First-principles data

Task: estimate the r²SCAN result for La2O6Se [C2/c, #15] (at 300 K).
Answer: lattice thermal conductivity within one 100 nm grain (a) 2.1 W/(m K), lattice thermal conductivity within one 100 nm grain (b) 3.3 W/(m K) and lattice thermal conductivity within one 100 nm grain (c) 3.5 W/(m K)

Q: What does r²SCAN give for IKO6Pt [P312, #149] (at 300 K)?
A: The lattice thermal conductivity within one 100 nm grain (a) is 7.8 W/(m K), the lattice thermal conductivity within one 100 nm grain (b) is 7.8 W/(m K) and the lattice thermal conductivity within one 100 nm grain (c) is 0.78 W/(m K).

Q: What does r²SCAN give for SrLa2HfO6 [R3] (at 300 K)?
A: The lattice thermal conductivity within one 100 nm grain (a) is 3.1 W/(m K), the lattice thermal conductivity within one 100 nm grain (b) is 3.1 W/(m K) and the lattice thermal conductivity within one 100 nm grain (c) is 2.2 W/(m K).

Q: What does r²SCAN give for LaO3Pt [Pbcm, #57] (at 300 K)?
A: The lattice thermal conductivity within one 100 nm grain (a) is 2.2 W/(m K), the lattice thermal conductivity within one 100 nm grain (b) is 2.8 W/(m K) and the lattice thermal conductivity within one 100 nm grain (c) is 4.7 W/(m K).

Task: estimate the r²SCAN result for BGGS [P1, #1] (at 600 K).
Answer: lattice thermal conductivity within one 100 nm grain (a) 0.50 W/(m K), lattice thermal conductivity within one 100 nm grain (b) 0.52 W/(m K) and lattice thermal conductivity within one 100 nm grain (c) 0.49 W/(m K)